## the reactant complex of the gas-phase abstraction Al(C2H5)3 + NH2 → Al(CH3CH)(C2H5)2 + NH3, doublet
ωB97X-D3(BJ) results
d(C–H) for the bond broken by the reaction: 1.10 Å
Mayer bond order for the carbon–hydrogen bond that undergoes cleavage in the reaction: 0.93
N–H separation for the bond created by the reaction: 3.18 Å
nitrogen-hydrogen bond order from Mayer analysis for the bond that the reaction forms: 0.00

## InSb (space group F-43m), in shear on (111) along [11-2], other stresses relaxed
DFT (PBEsol) results
τ_true at shear strain γ = 21%: 2.20 GPa
τ_true at shear strain γ = 24.5%: 2.28 GPa
τ_true at shear strain γ = 28%: 2.26 GPa
τ_true at shear strain γ = 31.5%: 2.16 GPa

## bare AlN(10-10), gain peak (mostly the antisymmetric C-H stretch of CH3 bonded to N; the 4th highest in wavenumber of 4 such) in the infrared difference spectrum (after less before, reacting groups only, field normal to the surface, 20 cm-1 line width) of the step Hf(NMe2)4 → Hf(NMe2)3* + NMe2*, 0.9 nm² cell
r2SCAN+rVV10 results
remark: the product may have lower forms
harmonic vibrational wavenumber ν̃: 2963 cm^-1

## hydroxylated α-cristobalite SiO2(101) (4.9 OH/nm², single silanols), etch step (*O)SiF3 + HCOOH(g) → *OH + SiF3(OCHO)(g) (HCOOH breaking the last Si-O back bond; once the site has reacted with 2 HF), 1.63 nm² cell
HSE06-D3(BJ)//r2SCAN+rVV10 with a ωB97M-V cluster correction results
remark: r2SCAN+rVV10 missed its lab check on barriers; a higher saddle may lie on the way; the saddle covers only a later part of the step; the saddle covers only part of the step; the saddle may be that of another motion
backward barrier from the surface-bound products: 0.46 eV

## water-induced Si–F scission in Si(OH)3-F under aqueous conditions, 4 further explicit waters, in pure water, associative path
ωB97M-V/SMD//B3LYP-D4 results
remark: this method missed its lab check; the change with temperature is unreliable
activation free energy at 80 °C (largest rise from the reactants or any earlier minimum): 85.4 kJ/mol
log₁₀(k_TST/s⁻¹) per bond (pure H₂O, 80 °C): 0.2
activation free energy at 160 °C (largest rise from the reactants or any earlier minimum): 102.7 kJ/mol
log₁₀(k_TST/s⁻¹) per bond (pure H₂O, 160 °C): 0.6

## reaction MoCp(CO)2(NO)(g) + 1/9 NH3(g) → Mo(s) + 5/6 CpH(g) + 17/6 CO(g) + 5/9 N2(g) + 1/6 H2O(g)
optB88-vdW//rev-vdW-DF2 results
remark: this method missed its lab check, putting depositions too far uphill
E_elec(products) − E_elec(reactants): 1.87 eV
Gibbs free energy change at 200 °C for gaseous reactants and products each at 1 bar: -0.67 eV
Gibbs free energy change at 300 °C for gaseous reactants and products each at 1 bar: -1.15 eV
Gibbs free energy change at 400 °C for gaseous reactants and products each at 1 bar: -1.63 eV

## bare Ir(111), band of the C-C stretch of CH3 bonded to C (2 modes per cell) at the reacting site before the step ZnEt* → Zn* + Et* (earlier: ZnEt2 dissociates at its bond to Et), 1.0 nm² cell
DFT (PBEsol) results
average length of the stretching bonds: 1.515 Å

## amorphous phase of In-Ga-Zn-O with 2:1:3 cation stoichiometry, O atom (bonded to 1 In and 2 Zn; 3.77 Å from the defect) at an O vacancy (charge +2; the missing O was bonded to 1 Ga and 2 Zn; nearest metals Zn at 2.0 Å, Ga at 2.4 Å, Zn at 2.7 Å, Zn at 2.8 Å and Ga at 3.3 Å)
DFT (r2SCAN) results
remark: such values missed their lab check; a learned potential made the glass; includes a lasting rearrangement of the glass
¹⁷O NMR quadrupolar coupling parameter C_Q: 4.24 MHz
asymmetry ηQ of the quadrupole coupling tensor: 0.73

## hexagonal GaN, beryllium–beryllium complex (Be(Ga)–Be(Ga)), charge -1, Cs symmetry, local vibrational mode: the 4th highest of 9, in a phonon gap
DFT (r2SCAN) results
remark: its lab check passed, but had no case like this
ω_harm: 491 cm^-1
harmonic vibrational frequency with one ¹⁴N atom 1.77 Å from the defect's Be replaced by ¹⁵N: 486 cm^-1

## rhombohedral LaAlO3 (space group R-3c), Co on Al's site, net spin 1 μB at charge +1 and 0 μB at charge 0
hybrid DFT (HSE06) results
remark: such values missed their lab check
lattice relaxation energy in charge state +1, starting from the relaxed structure of charge state 0: 0.78 eV
Huang–Rhys factor on the q = +1 potential energy surface, starting from the q = 0 structure: 15
effective vibrational energy ħΩ of the charge +1 state along the +1/0 configuration coordinate: 43 meV
lattice relaxation energy in charge state 0, starting from the relaxed structure of charge state +1: 0.81 eV
Huang–Rhys factor on the q = 0 potential energy surface, starting from the q = +1 structure: 15
effective vibrational energy ħΩ of the charge 0 state along the +1/0 configuration coordinate: 45 meV

## clean β-Si3N4(0001) surface, F atom (in BF2; bonded to B) of reacted BF3 (split into BF2 (on N and Si) and F (on Si)), coverage 0.67 per nm²
r2SCAN on r2SCAN+rVV10 geometries results
remark: the surface is metastable, as it has a lower form; other products may be lower
Bader atomic charge q(F) in the electronic ground state: -0.81 e
net Bader charge of the core-ionized fluorine atom, core-hole charge included: 0.01 e
increase in the adsorbate's Bader electron population with the core hole (an overestimate of the charge transfer): 0.27

## amorphous In-Zn oxide (In:Zn = 1:2), O atom (bonded to 1 In and 3 Zn; 2.85 Å from the defect) at an O vacancy (charge 0; the missing O was bonded to 2 In and 1 Zn; nearest metals Zn at 1.6 Å, In at 1.7 Å, In at 1.8 Å, In at 3.3 Å and Zn at 3.6 Å)
DFT (r2SCAN) results
remark: not checked against measurements; a learned potential made the glass; with the core hole its sign may differ
initial-state O 1s core-level shift (CLS) from the mean O binding energy in the defect-free film: 0.05 eV
initial-state oxygen 1s core-electron binding energy minus that of the same atom without the defect: 0.12 eV

## Mo at an Al site of the [001] Σ5 (310) symmetric tilt grain boundary in θ-CuAl2, one solute atom per 0.91 nm²
DFT (r2SCAN) results
remark: not checked against measurements
solute-induced change in the work of separation per solute atom in the Rice-Wang model, solute staying where cleavage leaves it (negative = embrittling): 0.93 eV
ΔW_sep (solute at its as-cleaved surface site): 0.16 J m⁻²
surface binding energy of the solute with respect to a substitutional site in bulk CuAl2, solute left in place on cleavage, negative for binding: 0.37 eV

## clean Ru(0001), band of the antisymmetric N-C stretch of CH3 bonded to N (the highest in wavenumber of 3 such; one mode per cell) at the reacting site after the step Ti(NMe2)4 → Ti(NMe2)3* + NMe2*, 1.0 nm² cell
rev-vdW-DF2 results
remark: the product may have lower forms
average length of the stretching bonds: 1.449 Å

## rutile SnO2, zinc–nitrogen complex (Zn(Sn)–N(O)), charge -2, spin 1/2, about C2v symmetry, nucleus: O with 3 Sn at 2.06 to 2.09 Å, 2.96 Å from the atom with the most spin, mean of 4 alike
PBEsol on HSE06 geometries results
isotropic hyperfine parameter a for ¹⁷O: -1.49 MHz
electron–nuclear dipolar coupling constant T for ¹⁷O (A∥ = A_iso + 2T): -2.70 MHz
nuclear quadrupole coupling constant of ¹⁷O: 6.35 MHz
spin density integrated over the atom's Voronoi cell: 0.015 electrons

## AlH(CH3) on NiAl(110) with mixed Al/Ni termination and an iPr-dad precoverage of 1.2 per nm², 1.64 nm² cell, iPr-dad: 1,4-diisopropyl-1,4-diazabutadiene
r2SCAN+rVV10//rev-vdW-DF2 results
remark: the same calculation in rev-vdW-DF2 missed its lab check on clean surfaces; the clean surface's cell may differ in width
E_ads − E_ads(clean surface), positive if weaker: 0.04 eV

## O vacancy near the interface of amorphous Al2O3 on the (001) surface of bixbyite In2O3, 3.0 Å into the amorphous Al2O3 from interface 1, at a site bonded to 3 Al
TASK results
remark: one site in one model; shallow levels aren't counted; a lower structure may be missing
energetically favored defect charge across the full bandgap of bixbyite In2O3: 2 e

## alpha-Bi2Te3, substitutional iodine impurity at the tellurium site, on the 3a site with 6 Bi neighbours at a mean 3.27 Å
HSE06 + a hydrogenic model with r2SCAN's band mass results
remark: spin-orbit coupling matters here, and is left out; this method missed its lab check
donor level (+/0) above Ev: 0.86 eV
donor level (+/0) below Ec: 0.00 eV

## the reaction SiCl4* → SiCl3* + Cl* on Si-terminated Mo3Si(110) precovered with 5.9 Si per nm², 1.35 nm² cell
rev-vdW-DF2 results
remark: not checked against measurements
surface reaction energy ΔE, each adsorbate in its own cell: -0.06 eV

## amorphous In-Ga-Zn oxide (In:Ga:Zn = 3:2:1), O atom (bonded to 2 In, 1 Ga and 1 Zn; 3.75 Å from the defect) at interstitial H (charge -1; as a hydroxyl; nearest metals In at 2.5 Å, In at 2.6 Å, Ga at 2.6 Å, In at 2.6 Å and In at 2.8 Å)
DFT (r2SCAN) results
remark: such values missed their lab check; a learned potential made the glass; it may ionize in a larger cell; metals trap two of the electrons, and in HSE06 such forms are almost never as stable as charge +1; the sign means little, as η is near 1
¹⁷O NMR quadrupolar coupling parameter C_Q: -2.03 MHz
asymmetry ηQ of the quadrupole coupling tensor: 0.93

## SiH4 adsorbed on Si-terminated IrSi(011) (axes b < a < c) precovered with 7.6 Si per nm², 1.57 nm² cell
RPBE//rev-vdW-DF2 results
remark: the same calculation in rev-vdW-DF2 missed its lab check on clean surfaces
adsorption energy E_ads (negative = bound): 0.17 eV

## F on O's site in amorphous In-Ga-Zn oxide (In:Ga:Zn = 3:1:1), at an O site originally bonded to Ga at 1.87 Å, In at 2.18 Å, In at 2.25 Å, In at 2.30 Å, Fermi level at the conduction band minimum, against ½F2 and ½O2
HSE06 (relaxed in HSE06) results
remark: a learned potential made the glass; not checked against measurements; one site in one model
defect formation energy E^f[X^q] for q = +1: -0.75 eV

## oxygen interstitial defect in amorphous In-Ga-Zn oxide of metal composition In:Ga:Zn = 5:1:6, mean over sites
r2SCAN + transition-state theory results
remark: a learned potential made the glass; not checked against measurements; it may sooner change its charge at some sites; a lower hop is often missed
log10 of the excess O²⁻ hopping rate in s⁻¹ over the lowest barrier, charge state -2, at 100 °C: 2.7
log10 of the excess O²⁻ hopping rate in s⁻¹ over the lowest barrier, charge state -2, at 250 °C: 5.5
log10 of the excess O²⁻ hopping rate in s⁻¹ over the lowest barrier, charge state -2, at 400 °C: 7.1

## clean GaAs(111)A-2×2, neutral O atom on As's site, 1.66 nm² cell
RPBE//r2SCAN+rVV10 results
remark: r2SCAN+rVV10 missed its lab check; includes a rearrangement of the surface; its electronic state is in doubt
ΔE_seg from atomic layer 6 to a fourfold site of atomic layer 2 (top layer = 1), negative if favourable: -0.16 eV